Simulation summary

GaKTl2F6 (Fm-3m); mBJ; calculated E_g (direct) 6.255 eV
MgSrO2 (P4/nmm), at the lattice parameters of BaMgO2; hybrid DFT (HSE06); calculated E_g (direct) 4.357 eV